{"formula": "monoclinic Cr₃MnSe₄", "sg": "P2/m, monoclinic", "case": "+3.6% uniaxial strain along [100]", "xc": "r²SCAN", "magnetic moment per atom [μ_B/atom]": 0.1}
{"formula": "TiFe3Ge8", "sg": "C222", "xc": "optB88-vdW", "magnetic moment per atom [μ_B/atom]": 0.2}
{"formula": "Cu2Sb-type dimanganese antimonide", "case": "+1.5% uniaxial strain along [001]", "xc": "r²SCAN", "magnetic moment per atom [μ_B/atom]": 0.0, "observed": "unstrained Mn2Sb (Cu2Sb (C38) type, P4/nmm): saturation moment per atom = 0.624 μB (extrapolated to 0 K, magnetization)"}
{"formula": "MnVP2", "sg": "P-3m1", "case": "on the lattice of MnVAs2", "xc": "GGA-PBEsol", "magnetic moment per atom [μ_B/atom]": 0.8}
{"formula": "rhombohedral NaY₂FeO₆", "sg": "R-3, rhombohedral", "case": "+3% uniaxial strain along [0001]", "xc": "r²SCAN", "magnetic moment per atom [μ_B/atom]": 0.3}
{"formula": "tetragonal TiVO₄", "sg": "I-4m2, tetragonal", "case": "at 8 GPa", "xc": "LDA", "magnetic moment per atom [μ_B/atom]": 0.1}
{"formula": "monoclinic Li₂MnV₃O₁₀", "sg": "Pm, monoclinic", "xc": "PBE+U", "magnetic moment per atom [μ_B/atom]": 0.2}
{"formula": "Co6GeSi5", "sg": "Pmm2", "xc": "GGA-PBE", "magnetic moment per atom [μ_B/atom]": 0.2}
{"formula": "Li3Fe3PdO8", "sg": "R-3m", "case": "-0.8% biaxial strain in the (0001) plane", "xc": "GGA-PBEsol", "magnetic moment per atom [μ_B/atom]": 1.0}
{"formula": "tetragonal CrFeHgZn", "sg": "P4mm, tetragonal", "case": "at 6 GPa", "xc": "RPBE", "remark": "not the ground state; doubtful: it relaxed to a cell whose proportions differ from the given one's by over 8%", "magnetic moment per atom [μ_B/atom]": 1.5}
{"formula": "hexagonal TiReSe₄", "sg": "P-6m2, hexagonal", "xc": "LAK", "magnetic moment per atom [μ_B/atom]": 0.2}
{"formula": "orthorhombic BaSrRu₂O₆", "sg": "Imm2, orthorhombic", "xc": "AM05", "magnetic moment per atom [μ_B/atom]": 0.3}
{"formula": "trigonal YbReMnSb₂", "sg": "P3m1, trigonal", "xc": "GGA-PBE", "remark": "4f moments left out", "magnetic moment per atom [μ_B/atom]": 0.5}
{"formula": "pyrite cobalt disulfide", "case": "spins ferromagnetic", "xc": "r²SCAN", "magnetic moment per atom [μ_B/atom]": 0.3, "observed": "CoS2 (pyrite, Pa-3): saturation moment per atom = 0.27 μB"}
{"formula": "cubic CoMo", "sg": "Pm-3m, cubic", "xc": "GGA-PBEsol", "magnetic moment per atom [μ_B/atom]": 1.0}
{"formula": "V3Te2Se", "sg": "P-6m2", "xc": "r²SCAN", "magnetic moment per atom [μ_B/atom]": 1.4}